We ran LAK on Hf2Zn (space group I4/mmm) (r2SCAN structure) and found that its mean Fermi velocity vF is 5.04 ×10⁵ m/s.
When TiRh3 (space group Pm-3m) (r2SCAN structure) is calculated with r2SCAN + SOC, the mean Fermi velocity vF is 5.45 ×10⁵ m/s.
We ran DFT (PBEsol) on GeP3 (space group R-3m) (r2SCAN structure) and found that its mean Fermi velocity vF is 8.17 ×10⁵ m/s.
We ran LAK on B2 TiFe (r2SCAN structure) and found that its mean Fermi velocity vF is 6.00 ×10⁵ m/s.